Task: estimate the harmonic transition-state theory on rev-vdW-DF2 result for N₂H₄* dissociation to 2 NH₂* on the Mo(110) surface covered with 7.1 NH per nm² (slab cell with a surface area of 1.12 nm²) (remark: this method missed its lab check on clean surfaces' barriers; the layer has a lower arrangement that the search missed; the search may have missed a lower arrangement of the layer; any barrier to entering the layer is left out).
Answer: log10(reaction probability per collision from the gas) at 300 °C, site blocking by the layer ignored 0.0